First-principles data

When N on B's site next to O on N's site in h-BN (P63/mmc) (at the measured lattice, charge 0, spin 1/2, about Cs symmetry, nucleus: B with 3 N at 1.44 to 1.45 Å, 3.12 Å from the atom with the most spin, mean of 2 alike) is calculated with r2SCAN on HSE06 geometries, the quadrupole coupling eQVzz/h of ¹¹B is 3.75 MHz and the net spin on the atom (in its Voronoi cell) is 0.000 electrons.
When a complex of substitutional boron on the magnesium site and substitutional gallium on the magnesium site in rock-salt magnesia (charge +1, spin 1/2, about Cs symmetry, nucleus: B with 3 O at 1.53 Å and 3 Mg at 2.53 Å, part of the defect and with the most spin) is calculated with HSE06 hybrid DFT (remark: this charge is never the stable one), the quadrupole coupling eQVzz/h of ¹¹B is -1.44 MHz, the field-gradient asymmetry η is 0.05, the net spin on the atom (in its Voronoi cell) is 0.656 electrons, the net s spin on the atom (in its PAW sphere) is 0.128 electrons and the net p spin on the atom (in its PAW sphere) is 0.275 electrons.